gaseous ZrCl3(hmds)⁻, doublet, anion of: (bis(trimethylsilyl)amido)trichlorozirconium / ωB97X-D3(BJ) / distance between the central Zr atom and a coordinating Cl atom: 2.444 Å / Zr–N interatomic distance: 2.089 Å / narrowest Cl–Zr–Cl angle: 99 deg / maximum bond angle θ(Cl-Zr-Cl): 135 deg / minimum Cl-Zr-N angle: 99 deg / largest Cl–Zr–N bond angle: 125 deg